* Ti4Ni2Si3Ge in Amm2: MACE-MPA-0 (machine-learned potential) heat of formation -0.70 eV per atom
* ordered MoTe1.25S0.75 in Cm: rVV10 heat of formation -0.45 eV per atom
* cadmium germanium phosphide in Amm2: r²SCAN (remark: doubtful: it includes the strain energy of another functional's geometry) heat of formation -0.02 eV per atom [observed: CdGeP2 (I-42d): formation enthalpy -97.2 kJ/mol]
* W5TaNi2 in P-4m2: r2SCAN+rVV10 heat of formation 0.14 eV per atom
* CePt2P2 in I4/mmm: PET-OMat-S (machine-learned potential) heat of formation -0.86 eV per atom
* Cr4AgZnSe8 in F-43m: PBEsol heat of formation -0.46 eV per atom
* Ge7S6Te in R-3m: r²SCAN heat of formation -0.11 eV per atom
* ZrPt2 in Immm: LDA (remark: doubtful: it includes the strain energy of another functional's geometry) heat of formation -0.99 eV per atom
* Cs2MoOBr5 in I4mm: r²SCAN heat of formation -1.68 eV per atom
* Ca4Sn3O10 in I4/mmm: PBEsol heat of formation -2.30 eV per atom
* Ca6SbP5 in P31m: GAM heat of formation -0.62 eV per atom
* La3Ni2S6 in I4/mmm: HSE06 heat of formation -1.70 eV per atom
* cobaltic oxide in Ia-3: OFR2 heat of formation -1.20 eV per atom
* ScPd2Ga7 in I4/mmm: PBEsol heat of formation -0.51 eV per atom
* AgCuGa2Te3Se in P1, 50% unlike-species pairs, P1 ordering: r²SCAN heat of formation -0.33 eV per atom
* PtPdHgIn in Pmmm: optPBE-vdW heat of formation -0.21 eV per atom
* CaLaGa4 in F-43m: LDA heat of formation -0.54 eV per atom
* AgCuMgSiS4 in I-4: HSE06 heat of formation -0.79 eV per atom
* TaMo3S7Te in P3m1: HSE06+D3(BJ) (remark: doubtful: it includes the strain energy of another functional's geometry) heat of formation -0.97 eV per atom
* Ni5AgSe in P4/mmm: HSE06 heat of formation 0.15 eV per atom
* Ta2VW3 in P4/mmm: rev-vdW-DF2 (remark: doubtful: it includes the strain energy of another functional's geometry) heat of formation -0.06 eV per atom
* CuBSSe in Cc: PBEsol heat of formation -0.27 eV per atom
* B13C2 in R-3m: PBEsol heat of formation -0.07 eV per atom
* La3Ru2Pb3 in C2/m: r²SCAN heat of formation -0.55 eV per atom
* Ga5Al3TeSe7 in P3m1: LDA (remark: doubtful: it includes the strain energy of another functional's geometry) heat of formation -0.55 eV per atom
* Sc7P3 in P63mc: LDA (remark: doubtful: it includes the strain energy of another functional's geometry) heat of formation -1.02 eV per atom
* Pd5Si3 in Cmmm: PBEsol heat of formation -0.53 eV per atom
* In3TlAl2Sb6 in Pmm2: PBEsol heat of formation -0.04 eV per atom
* Re2MoSe4Te2 in P3m1: r2SCAN+rVV10 heat of formation -0.17 eV per atom
* ZrW2TaSi4 in C2/m: PET-OMat-S (machine-learned potential) heat of formation -0.07 eV per atom
* NaInBi in P1: LDA heat of formation -0.21 eV per atom
* VCrB2 in Amm2: TM heat of formation -0.75 eV per atom